Calculated properties

Compound; Space group; System; Theory; Result; experimental value
L21 MnCo₂Si; -; -; GGA-PBE; "a-axis length 5.626 Å; calculated density 7.492 g/cm³; avg. NN distance r_NN 2.436 Å"; a = 5.654 Å
GeSi₅; Pmma, no. 51; uniaxial strain ε = -0.8% along [010]; GGA-PBEsol; average volume per atom 20.5 Å^3/atom; -
GeC₇; P4̄3m, no. 215; +1% biaxial strain parallel to (001); GW (G0W0@PBE); computed energy gap 3.20 eV; -
TlGa₂P₃ (thallium gallium phosphide); I4̄m2, no. 119; -; GGA-PBE; computed smallest direct gap 0.332 eV; -